Simulation summary

rev-vdW-DF2 predicts that Ru(10-11) with adsorbed CHNC has a nearest-neighbour C_ads–Ru_surf distance of 2.01 angstrom, a nearest-neighbour N_ads–Ru_surf distance of 2.07 angstrom, a longest carbon-nitrogen bond length in the adsorbate of 1.42 angstrom and a length of the C–H bond in the adsorbed state of 1.10 angstrom.